DFT results

Formula; System; Theory; Remark; Quadrupole coupling C_Q of ¹⁷O [MHz]; Field-gradient asymmetry η
amorphous InGaZnO4 with a low mass density of 5.24 g cm⁻³; "O atom (bonded to 2 Ga and 1 Zn; 2.87 Å from the defect) at an O vacancy holding one H (charge -1; as H on metal; the missing O was bonded to 1 Ga and 2 Zn; nearest metals Zn at 1.3 Å, Zn at 1.6 Å, Ga at 1.7 Å, In at 3.1 Å and Zn at 3.5 Å)"; DFT (r2SCAN); "such values missed their lab check; a learned potential made the glass; metals trap two of the electrons, and in HSE06 such forms are almost never as stable as charge +1"; 5.14; 0.79